Calculated properties

Calculations on Cs₃Co₂(ClO₄)Cl₆ (Cmm2, no. 35) with r²SCAN+U+rVV10 yield a theoretical energy gap of 3.32 eV.
Calculations on Ba₃(ClO₄)₂Cl₄ (Imm2, no. 44) with r2SCAN yield a theoretical energy gap of 6.00 eV.